| Crystal | Space group | Case | Functional | Result |
|---|---|---|---|---|
| MgCuO2 | Cmme | +3% uniaxial strain along [010], other dimensions held | PBEsol+U | D(E) averaged from about 0.2 eV below to about 0.2 eV above E_F 0.256 states/eV per atom |
| orthorhombic Pb2CdS3 | Immm | - | r2SCAN | volume per atom 24.5 Å3/atom |
| tetragonal W2IrPt | I4/mmm | - | PBEsol | volume per atom 14.9 Å3/atom |
| LiAgGa2Se3Te | P1 | - | r2SCAN | electron effective mass m* 0.17 m_e |